DFT results

DFT (r2SCAN) run on Cu2AlBS4 (I-4), (100) surface, 5.1 Å film (remark: doubtful: the cells may differ in a second way, such as a distortion that only some of them made, so their differences needn't come from the stated change) finished: γ_surf = 0.91 J/m2
MACE-MPA-0+D3(BJ) (machine-learned potential) run on NiSrH6 (R-3m, #166), (11-20)-oriented surface, 11.6 Å film finished: γ_surf = 0.89 J/m2
PET-OMAD-S (machine-learned potential) run on Y6AsSe5 (C2/m, #12), (010)-oriented surface, 18.1 Å film finished: γ_surf = 0.87 J/m2
DFT (LDA) run on Al2CuPd6 (Fmmm, #69), (001)-oriented surface, 12.1 Å film (remark: doubtful: it includes the strain energy of another functional's geometry) finished: γ_surf = 1.91 J/m2
hybrid DFT (HSE06) run on Pd7V5 (C2/m, #12), (110)-oriented surface, 10.3 Å film (remark: doubtful: it includes the strain energy of another functional's geometry) finished: γ_surf = 1.99 J/m2
DFT (PBEsol) run on TaNbW2 (P4/mmm), (110) surface, 11.3 Å film finished: γ_surf = 3.05 J/m2
DFT (PBEsol) run on Bi2AgF8 (C2/m, #12), (110)-oriented surface, 10.5 Å film finished: γ_surf = 0.38 J/m2
DFT (LDA) run on CaAg2Ga (R-3m), (10-10) surface, 3.9 Å film (remark: doubtful: it includes the strain energy of another functional's geometry) finished: γ_surf = 1.08 J/m2
DFT (r2SCAN) run on IrLaSbO (P4/nmm, #129), (100)-oriented surface, 6.3 Å film finished: γ_surf = 1.13 J/m2
LDA (VWN) run on In4Rh3 (R-3m, #166), (0001)-oriented surface, 7.2 Å film (remark: doubtful: it includes the strain energy of another functional's geometry) finished: γ_surf = 1.22 J/m2
DFT (PBEsol) run on ScHf2Zr3N6 (C2/m), (010) surface, 9.6 Å film finished: γ_surf = 3.11 J/m2
DFT (PBEsol) run on SmSF (P4/nmm, #129), (100)-oriented surface, 3.9 Å film finished: γ_surf = 0.49 J/m2